Compound; Symmetry; Theory; Remark; Formation energy referenced to the Cc phases of GeSi2N4 and HfSi2N4 [meV per atom]
HfGeSi4N8; #1; B3LYP; doubtful: it includes the strain energy of another functional's geometry; 59.93